First-principles data

formula	space group	functional	remark	energy relative to the composition-weighted average of ScZnAlO4 and ScMgAlO4 in their Imma forms [meV per atom]
Sc2MgZnAl2O8	No. 44	DFT-PBE	doubtful: it includes the strain energy of another functional's geometry	-1.430